Calculated properties

With DFT (r2SCAN), we obtain for monoclinic O8 Ti3 V1 in Cm (remark: doubtful: the gap is so narrow that the bands may be inverted) a harmonic mean of the directional hole effective masses of 2.951 m_e.
Calculations on tetragonal Bi1 H6 In1 in P4/mmm with DFT-LDA yield a density of electronic states g(E) within roughly 0.4 eV on either side of the Fermi level of 0.110 states/eV per atom.